Computed values

compound & symmetry & case & method & result & experimental value \\
\hline
Sr2ZrSnO6 & Amm2 & - & rigid-ion Morse (force field) & lowest optical phonon at the zone centre (negative if imaginary) 81.06 cm⁻¹ & - \\
ReO3-type AlF3 & - & +1.5% biaxial strain in the (111) plane & PBE+D3(BJ) & lowest optical phonon at the zone centre (negative if imaginary) 209.7 cm⁻¹; mean electronic relative permittivity 1.895; long-wavelength refractive index (mean over directions) 1.377; birefringence (extraordinary less ordinary index) -0.005 & unstrained AlF3 (R-3c): refractive index 1.376 \\
LiAg3 & P63/mmc & +2% biaxial strain in the (0001) plane & LDA (VWN) & density of states at the Fermi level 0.311 states/eV per atom & - \\
GaAu4La2Sb & R-3m & -2.4% biaxial strain in the (10-10) plane & PBEsol & energy relative to the unstrained cell 3.329 meV/atom; mean in-plane stress, positive in tension -0.973 GPa & - \\